Simulation summary

Within r2SCAN+U, Ba4La2Cu2O9 in #118 is found to have a per-atom electron population of the occupied Cu(3d) states of 9.3, a copper 3d band centre (filled states only, valence band top at zero) of -3.54 eV, a per-atom electron population of the occupied O(2p) states of 5.1 and an oxygen 2p band centre (filled states only, valence band top at zero) of -1.64 eV. NaHF2 in R-3m was studied in r²SCAN, where its per-atom electron population of the occupied H(1s) states equals 0.3, its hydrogen 1s band centre (filled states only, valence band top at zero) equals -4.67 eV, its per-atom electron population of the occupied F(2p) states equals 5.7 and its fluorine 2p band centre (filled states only, valence band top at zero) equals -0.89 eV. Within r²SCAN, LaPt5 in #191 is found to have a per-atom electron population of the occupied La(5d) states of 2.0, an occupied La 5d band center relative to the Fermi level of -3.40 eV, a per-atom electron population of the occupied La(4f) states of 0.2, an occupied La 4f band center relative to the Fermi level of -2.18 eV, a per-atom electron population of the occupied Pt(5d) states of 8.9 and an occupied Pt 5d band center relative to the Fermi level of -3.35 eV. Within r²SCAN, Sr3Cu4Ge4 in Immm is found to have a per-atom electron population of the occupied Cu(3d) states of 9.7, an occupied Cu 3d band center relative to the Fermi level of -3.11 eV, a per-atom electron population of the occupied Ge(4s) states of 1.6, an occupied Ge 4s band center relative to the Fermi level of -8.46 eV, a per-atom electron population of the occupied Ge(4p) states of 3.6 and an occupied Ge 4p band center relative to the Fermi level of -2.36 eV. Within r²SCAN, Ti3SbN in #12 is found to have a per-atom electron population of the occupied Ti(3d) states of 2.8, an occupied Ti 3d band center relative to the Fermi level of -2.21 eV, a per-atom electron population of the occupied Sb(5s) states of 1.6, an occupied Sb 5s band center relative to the Fermi level of -10.44 eV, a per-atom electron population of the occupied Sb(5p) states of 3.7 and an occupied Sb 5p band center relative to the Fermi level of -4.03 eV. KFeAlH6 in #149 was studied in r²SCAN, where its per-atom electron population of the occupied H(1s) states equals 1.2 and its hydrogen 1s band centre (filled states only, valence band top at zero) equals -4.17 eV. Within r²SCAN, SmRh3C in #221 is found to have a per-atom electron population of the occupied Sm(5d) states of 2.1, an occupied Sm 5d band center relative to the Fermi level of -3.34 eV, a per-atom electron population of the occupied Rh(4d) states of 8.1, an occupied Rh 4d band center relative to the Fermi level of -2.94 eV, a per-atom electron population of the occupied C(2p) states of 3.1 and an occupied C 2p band center relative to the Fermi level of -5.87 eV. Sr6Ca3Ir in #63 was studied in r²SCAN, where its per-atom electron population of the occupied Ir(5d) states equals 9.0 and its occupied Ir 5d band center relative to the Fermi level equals -1.83 eV. Within r²SCAN, LaScZnGa in #216 is found to have a per-atom electron population of the occupied Zn(3d) states of 9.9, an occupied Zn 3d band center relative to the Fermi level of -7.28 eV, a per-atom electron population of the occupied Ga(4s) states of 1.3, an occupied Ga 4s band center relative to the Fermi level of -6.00 eV, a per-atom electron population of the occupied Ga(4p) states of 2.6 and an occupied Ga 4p band center relative to the Fermi level of -1.77 eV. Within r²SCAN, Y2Ni3PdGe4 in #115 is found to have a per-atom electron population of the occupied Ge(4s) states of 1.4, an occupied Ge 4s band center relative to the Fermi level of -9.26 eV, a per-atom electron population of the occupied Ge(4p) states of 3.0 and an occupied Ge 4p band center relative to the Fermi level of -3.57 eV. C8H16Br2S2Se in #15 was studied in r2SCAN+rVV10, where its per-atom electron population of the occupied C(2p) states equals 3.2, its per-atom electron population of the occupied H(1s) states equals 0.7, its hydrogen 1s band centre (filled states only, valence band top at zero) equals -5.53 eV, its per-atom electron population of the occupied Se(4p) states equals 3.8, its per-atom electron population of the occupied S(3p) states equals 3.9 and its per-atom electron population of the occupied Br(4p) states equals 5.4. Within r²SCAN, K2LiAsO4 in C2/m is found to have a per-atom electron population of the occupied K(3p) states of 6.0, a potassium 3p band centre (filled states only, valence band top at zero) of -11.50 eV, a per-atom electron population of the occupied As(4s) states of 0.5, an arsenic 4s band centre (filled states only, valence band top at zero) of -7.36 eV, a per-atom electron population of the occupied As(4p) states of 1.2 and an arsenic 4p band centre (filled states only, valence band top at zero) of -3.84 eV. ZrO2 in #12 was studied in r²SCAN, where its per-atom electron population of the occupied Zr(4d) states equals 1.7, its zirconium 4d band centre (filled states only, valence band top at zero) equals -2.61 eV, its per-atom electron population of the occupied O(2p) states equals 4.9 and its oxygen 2p band centre (filled states only, valence band top at zero) equals -1.71 eV. Sr8Pd2Au in C2/m was studied in r²SCAN, where its per-atom electron population of the occupied Pd(4d) states equals 9.8, its occupied Pd 4d band center relative to the Fermi level equals -2.84 eV, its per-atom electron population of the occupied Au(5d) states equals 9.9 and its occupied Au 5d band center relative to the Fermi level equals -5.06 eV. Sc2Cl3 in C2/m was studied in r2SCAN+rVV10, where its per-atom electron population of the occupied Sc(3d) states equals 1.7, its scandium 3d band centre (filled states only, valence band top at zero) equals -2.23 eV, its per-atom electron population of the occupied Cl(3p) states equals 5.4 and its chlorine 3p band centre (filled states only, valence band top at zero) equals -5.50 eV. Y2Cu3AgGe4 in #115 was studied in r²SCAN, where its per-atom electron population of the occupied Ge(4s) states equals 1.5, its occupied Ge 4s band center relative to the Fermi level equals -8.94 eV, its per-atom electron population of the occupied Ge(4p) states equals 3.2 and its occupied Ge 4p band center relative to the Fermi level equals -3.41 eV. C23H27N3O3S in #1 was studied in r2SCAN+rVV10, where its per-atom electron population of the occupied N(2p) states equals 3.2, its nitrogen 2p band centre (filled states only, valence band top at zero) equals -5.70 eV, its per-atom electron population of the occupied S(3p) states equals 1.5 and its sulfur 3p band centre (filled states only, valence band top at zero) equals -7.35 eV. Rb2K2RhO4 in #12 was studied in r²SCAN, where its per-atom electron population of the occupied O(2p) states equals 5.1 and its oxygen 2p band centre (filled states only, valence band top at zero) equals -1.97 eV. Within r²SCAN, Sc2Fe3Si in #166 is found to have a per-atom electron population of the occupied Sc(3d) states of 2.0, an occupied Sc 3d band center relative to the Fermi level of -1.85 eV, a per-atom electron population of the occupied Fe(3d) states of 6.8, an occupied Fe 3d band center relative to the Fermi level of -2.33 eV, a per-atom electron population of the occupied Si(3p) states of 3.3 and an occupied Si 3p band center relative to the Fermi level of -3.68 eV. RbTlGeOSeS in #12 was studied in r2SCAN+rVV10, where its per-atom electron population of the occupied Ge(4s) states equals 0.9, its germanium 4s band centre (filled states only, valence band top at zero) equals -9.14 eV, its per-atom electron population of the occupied Ge(4p) states equals 1.3, its germanium 4p band centre (filled states only, valence band top at zero) equals -4.41 eV, its per-atom electron population of the occupied O(2p) states equals 5.0 and its oxygen 2p band centre (filled states only, valence band top at zero) equals -4.01 eV. Within r²SCAN, CoAsTe in #198 is found to have a per-atom electron population of the occupied Te(5s) states of 1.8, a tellurium 5s band centre (filled states only, valence band top at zero) of -11.68 eV, a per-atom electron population of the occupied Te(5p) states of 4.0 and a tellurium 5p band centre (filled states only, valence band top at zero) of -3.67 eV. Within r²SCAN, SrRh3Sn2 in #191 is found to have a per-atom electron population of the occupied Rh(4d) states of 8.6, an occupied Rh 4d band center relative to the Fermi level of -2.07 eV, a per-atom electron population of the occupied Sn(5s) states of 1.4, an occupied Sn 5s band center relative to the Fermi level of -8.06 eV, a per-atom electron population of the occupied Sn(5p) states of 2.7 and an occupied Sn 5p band center relative to the Fermi level of -3.36 eV. Within r²SCAN, Hf2Pd9Ga in #123 is found to have a per-atom electron population of the occupied Hf(5d) states of 2.7, an occupied Hf 5d band center relative to the Fermi level of -3.20 eV, a per-atom electron population of the occupied Pd(4d) states of 9.3, an occupied Pd 4d band center relative to the Fermi level of -3.00 eV, a per-atom electron population of the occupied Ga(4s) states of 1.3 and an occupied Ga 4s band center relative to the Fermi level of -6.15 eV. Y2Mn5B4 in Fmmm was studied in r²SCAN, where its per-atom electron population of the occupied Y(4d) states equals 2.0, its occupied Y 4d band center relative to the Fermi level equals -2.77 eV, its per-atom electron population of the occupied Mn(3d) states equals 5.8, its occupied Mn 3d band center relative to the Fermi level equals -2.45 eV, its per-atom electron population of the occupied B(2p) states equals 2.7 and its occupied B 2p band center relative to the Fermi level equals -3.21 eV. Within r²SCAN, Sr3Ca12La in #123 is found to have a per-atom electron population of the occupied La(5d) states of 3.0, an occupied La 5d band center relative to the Fermi level of -0.75 eV and a per-atom electron population of the occupied La(4f) states of 0.037. LaNiCuGa2 in #129 was studied in r²SCAN, where its per-atom electron population of the occupied La(5d) states equals 2.2, its occupied La 5d band center relative to the Fermi level equals -2.46 eV, its per-atom electron population of the occupied La(4f) states equals 0.2, its occupied La 4f band center relative to the Fermi level equals -1.65 eV, its per-atom electron population of the occupied Ni(3d) states equals 8.8 and its occupied Ni 3d band center relative to the Fermi level equals -1.75 eV. Within r2SCAN+rVV10, (H3O)2SnCl6·8H2O in P21/c is found to have a per-atom electron population of the occupied H(1s) states of 0.4, a hydrogen 1s band centre (filled states only, valence band top at zero) of -6.77 eV, a per-atom electron population of the occupied Cl(3p) states of 5.5 and a chlorine 3p band centre (filled states only, valence band top at zero) of -1.06 eV. Co3TeO6 in #146 was studied in r2SCAN+U, where its per-atom electron population of the occupied O(2p) states equals 5.1 and its oxygen 2p band centre (filled states only, valence band top at zero) equals -3.57 eV. NbPt9Cu2 in #123 was studied in r²SCAN, where its per-atom electron population of the occupied Nb(4d) states equals 4.1, its occupied Nb 4d band center relative to the Fermi level equals -3.92 eV, its per-atom electron population of the occupied Pt(5d) states equals 8.9, its occupied Pt 5d band center relative to the Fermi level equals -3.59 eV, its per-atom electron population of the occupied Cu(3d) states equals 9.7 and its occupied Cu 3d band center relative to the Fermi level equals -2.15 eV. CeAg8Se6 in R-3 was studied in r²SCAN, where its per-atom electron population of the occupied Ag(4d) states equals 9.8, its silver 4d band centre (filled states only, valence band top at zero) equals -3.88 eV, its per-atom electron population of the occupied Ce(5d) states equals 2.2, its per-atom electron population of the occupied Ce(4f) states equals 1.1, its cerium 4f band centre (filled states only, valence band top at zero) equals -0.60 eV and its per-atom electron population of the occupied Se(4p) states equals 4.7. RbCeON in #160 was studied in r²SCAN, where its per-atom electron population of the occupied Rb(4p) states equals 5.9, its rubidium 4p band centre (filled states only, valence band top at zero) equals -11.37 eV, its per-atom electron population of the occupied Ce(5d) states equals 1.7, its cerium 5d band centre (filled states only, valence band top at zero) equals -2.30 eV, its per-atom electron population of the occupied Ce(4f) states equals 1.0 and its cerium 4f band centre (filled states only, valence band top at zero) equals -0.70 eV. CaHf2TeO8 in #65 was studied in r²SCAN, where its per-atom electron population of the occupied Hf(5d) states equals 1.7, its hafnium 5d band centre (filled states only, valence band top at zero) equals -3.19 eV, its per-atom electron population of the occupied Te(5s) states equals 0.7, its tellurium 5s band centre (filled states only, valence band top at zero) equals -9.60 eV, its per-atom electron population of the occupied Te(5p) states equals 1.2 and its tellurium 5p band centre (filled states only, valence band top at zero) equals -5.72 eV.